DFT results

compound  symmetry  functional  result
BeCu4Y  P-6m2  DFT (r2SCAN)  magnetic moment 0.00 μB per atom
ordered Ga0.25Al1.75O3  R-3  DFT (r2SCAN)  formation energy -3.15 eV per atom